{"compound": "reaction of Ta(CH3)3Cl2 with SiH4 to form Ta(SiH3)(CH3)3Cl and HCl in the gas phase", "method": "transition-state theory with Eckart tunneling on ωB97M-V//ωB97X-D3(BJ)", "remark": "not checked against measurements", "log₁₀ of the rate coefficient in cm³ molecule⁻¹ s⁻¹ at 100 °C in the high-pressure limit": -39.8, "log₁₀ of the rate coefficient in cm³ molecule⁻¹ s⁻¹ at 200 °C in the high-pressure limit": -34.0, "log₁₀ of the rate coefficient in cm³ molecule⁻¹ s⁻¹ at 300 °C in the high-pressure limit": -30.2, "log₁₀ of the rate coefficient in cm³ molecule⁻¹ s⁻¹ at 400 °C in the high-pressure limit": -27.5}
{"compound": "gas-phase silylation Ir(MeCp)(chd) + SiH4 → Ir(SiH3)(chd) + MeCpH", "system": "MeCpH: 1-methylcyclopentadiene, chd: 1,3-cyclohexadiene", "method": "transition-state theory with Eckart tunneling on r2SCAN-D4//ωB97X-D3(BJ)", "remark": "not checked against measurements; in ωB97M-V at 300 °C it's limited by the products' separation, so only an upper bound; part of the path wasn't followed, so the barrier may be higher", "log₁₀ of the rate coefficient in cm³ molecule⁻¹ s⁻¹ at 100 °C in the high-pressure limit": -33.5, "log₁₀ of the rate coefficient in cm³ molecule⁻¹ s⁻¹ at 200 °C in the high-pressure limit": -27.7, "log₁₀ of the rate coefficient in cm³ molecule⁻¹ s⁻¹ at 300 °C in the high-pressure limit": -24.0, "log₁₀ of the rate coefficient in cm³ molecule⁻¹ s⁻¹ at 400 °C in the high-pressure limit": -21.4}
{"compound": "gas-phase ligand exchange SiH3N(CH3)2 + Al(N(CH3)2)3 → SiH2(N(CH3)2)2 + AlH(N(CH3)2)2", "method": "transition-state theory with Eckart tunneling on PBE0-D3(BJ)//ωB97X-D3(BJ)", "remark": "not checked against measurements; a lower saddle may exist; overstated, as the saddle lies below the reactants", "log₁₀ of the rate coefficient in cm³ molecule⁻¹ s⁻¹ at 100 °C in the high-pressure limit": -16.2, "log₁₀ of the rate coefficient in cm³ molecule⁻¹ s⁻¹ at 200 °C in the high-pressure limit": -16.4, "log₁₀ of the rate coefficient in cm³ molecule⁻¹ s⁻¹ at 300 °C in the high-pressure limit": -16.5, "log₁₀ of the rate coefficient in cm³ molecule⁻¹ s⁻¹ at 400 °C in the high-pressure limit": -16.5}
{"compound": "the gas-phase reaction Al(CH3CH(CH3)O)(CH3)2 + cyclo[CH2SiH2CH2SiH2] → Al(CH2SiH2CH2SiH2CH3)(CH3CH(CH3)O)(CH3)", "system": "second reactant: a molecular model of a carbosilane ring of two Si; surface modeled: a low-k organosilicate", "method": "transition-state theory with Eckart tunneling on ωB97M-V//ωB97X-D3(BJ)", "remark": "not checked against measurements; another of the model's groups binds in the highest saddle, which may lie too low", "log₁₀ of the rate coefficient in cm³ molecule⁻¹ s⁻¹ at 100 °C in the high-pressure limit": -30.2, "log₁₀ of the rate coefficient in cm³ molecule⁻¹ s⁻¹ at 200 °C in the high-pressure limit": -27.3, "log₁₀ of the rate coefficient in cm³ molecule⁻¹ s⁻¹ at 300 °C in the high-pressure limit": -25.4, "log₁₀ of the rate coefficient in cm³ molecule⁻¹ s⁻¹ at 400 °C in the high-pressure limit": -24.0}
{"compound": "gas-phase reaction MoOCl4 + Si(NH2)(OSiH3)3 → MoO(NHSi(OSiH3)3)Cl3 + HCl", "system": "second reactant: a molecular model of an amino group on oxide; surface modeled: silicon oxynitride", "method": "transition-state theory with Eckart tunneling on r2SCAN-D4//ωB97X-D3(BJ)", "remark": "not checked against measurements", "log₁₀ of the rate coefficient in cm³ molecule⁻¹ s⁻¹ at 100 °C in the high-pressure limit": -19.7, "log₁₀ of the rate coefficient in cm³ molecule⁻¹ s⁻¹ at 200 °C in the high-pressure limit": -19.1, "log₁₀ of the rate coefficient in cm³ molecule⁻¹ s⁻¹ at 300 °C in the high-pressure limit": -18.8, "log₁₀ of the rate coefficient in cm³ molecule⁻¹ s⁻¹ at 400 °C in the high-pressure limit": -18.5}
{"compound": "gas-phase addition reaction of WO2Cl2 with CH3OH giving WO(CH3O)(OH)Cl2", "method": "transition-state theory with Eckart tunneling on r2SCAN-D4//ωB97X-D3(BJ)", "remark": "not checked against measurements; may be far slower at low pressure", "log₁₀ of the rate coefficient in cm³ molecule⁻¹ s⁻¹ at 100 °C in the high-pressure limit": -17.4, "log₁₀ of the rate coefficient in cm³ molecule⁻¹ s⁻¹ at 200 °C in the high-pressure limit": -16.9, "log₁₀ of the rate coefficient in cm³ molecule⁻¹ s⁻¹ at 300 °C in the high-pressure limit": -16.5, "log₁₀ of the rate coefficient in cm³ molecule⁻¹ s⁻¹ at 400 °C in the high-pressure limit": -16.1}
{"compound": "insertion SiCl(CH3)3(g) + SiH2(g) → CH3SiH2SiCl(CH3)CH3(g)", "method": "transition-state theory with Eckart tunneling on PW6B95-D3(BJ)//ωB97X-D3(BJ)", "remark": "the same calculation in ωB97M-V missed its lab check on rates; may be far slower at low pressure", "log₁₀ of the rate coefficient in cm³ molecule⁻¹ s⁻¹ at 100 °C in the high-pressure limit": -17.0, "log₁₀ of the rate coefficient in cm³ molecule⁻¹ s⁻¹ at 200 °C in the high-pressure limit": -16.4, "log₁₀ of the rate coefficient in cm³ molecule⁻¹ s⁻¹ at 300 °C in the high-pressure limit": -16.0, "log₁₀ of the rate coefficient in cm³ molecule⁻¹ s⁻¹ at 400 °C in the high-pressure limit": -15.7}
{"compound": "gas-phase formation of SiH(CH3)3 and BH2Cl from SiCl(CH3)3 and BH3 via ligand exchange", "method": "transition-state theory with Eckart tunneling on CCSD(T)//ωB97X-D3(BJ)", "remark": "not checked against measurements", "log₁₀ of the rate coefficient in cm³ molecule⁻¹ s⁻¹ at 100 °C in the high-pressure limit": -22.0, "log₁₀ of the rate coefficient in cm³ molecule⁻¹ s⁻¹ at 200 °C in the high-pressure limit": -20.2, "log₁₀ of the rate coefficient in cm³ molecule⁻¹ s⁻¹ at 300 °C in the high-pressure limit": -19.0, "log₁₀ of the rate coefficient in cm³ molecule⁻¹ s⁻¹ at 400 °C in the high-pressure limit": -18.1}